compound  system  theory  mean length of its Cl-Cu bonds to the surface (before the kick) [Å]  Bader charge on the kicked Cl atom before the kick [e]  mean partial charge from Bader analysis on the copper attached to it before momentum transfer [e]
Cl-modified Cu(111) (1.5 Cl nm⁻² added to the bare surface)  recoil ejection of Cl from the surface, 0.66 nm² slab at 0 K, outermost Cl launched along the outward normal, 3 bonds to substrate Cu  r2SCAN  2.37  -0.55  0.14